PBEsol on HSE06 geometries gives a silicon–magnesium defect pair (Si_C–Mg_Si) in 4H-carborundum (4H polytype, charge +1, spin 1/2, on the hexagonal site of Si and the quasi-cubic site of C, about Cs symmetry, nucleus: C with 3 Si at 1.87 to 1.99 Å and 1 Mg at 2.14 Å, 2.33 Å from the atom with the most spin, mean of 2 alike) (remark: this charge is never the stable one) an isotropic ¹³C hyperfine coupling constant of 32.3 MHz, an axial component b of the carbon-13 hyperfine tensor (A∥ = a + 2b) of 6.32 MHz and a N↑ − N↓ in the atom's Voronoi cell of 0.067 electrons.

DD-PBE0 on HSE06 geometries predicts that S on C's site next to a vacancy of C in C [Fd-3m] (charge -1, spin 1/2, about D3d symmetry, nucleus: C with 3 C at 1.52 to 1.55 Å and 1 S at 1.97 Å, 1.97 Å from the atom with the most spin, mean of 6 alike) has an isotropic ¹³C hyperfine coupling constant of 47.8 MHz, an axial component b of the carbon-13 hyperfine tensor (A∥ = a + 2b) of 8.89 MHz and a N↑ − N↓ in the atom's Voronoi cell of 0.089 electrons.